First-principles data

When trigonal In3PBi2 [P3m1, No. 156] is calculated with r²SCAN, the lowest ω_opt(Γ) (< 0 if imaginary) is 22.65 cm⁻¹.

When tetragonal Y3Zn2Ga [P4/mmm, No. 123] is calculated with GGA-PBEsol, the lowest ω_opt(Γ) (< 0 if imaginary) is 83.51 cm⁻¹.

We ran r²SCAN+rVV10 on orthorhombic aluminium thiophosphate [I222, No. 23] and found that its calculated energy band gap is 2.79 eV.

We ran GGA-PBEsol on tetragonal Ca2MoInN [P4/mmm, No. 123] and found that its transverse elastic wave velocity in the polycrystal is 3.100 km s⁻¹ and its Debye temperature ΘD from the average sound velocity is 380.5 K.

When Ti2Sn [I4/mmm] (+1.2% shear strain between [001] and [100]) is calculated with rev-vdW-DF2, the DOS within ~0.2 eV of EF is 1.176 states/eV per atom, the Fermi velocity averaged over the Fermi surface is 1.940 10⁵ m/s, the energy relative to the unstrained structure is 0.716 meV atom⁻¹ and the shear stress τ is 1.007 GPa.

When monoclinic BiSbAlS4Br [Cm, No. 8] (-2.4% biaxial strain in the (001) plane, other dimensions held) is calculated with HSE06+D3(BJ) (remark: without LO-TO splitting), the highest optical phonon frequency at Γ is 372 cm⁻¹.

We ran HSE on tetragonal Mg5PdSn [P4/mmm, No. 123] and found that its bulk modulus B is 54 GPa.

When monoclinic VTiWSi6 [P2, No. 3] (on the lattice of ZrTiWSi6) is calculated with optB88-vdW, the DOS within ~0.2 eV of EF is 0.423 states/eV per atom.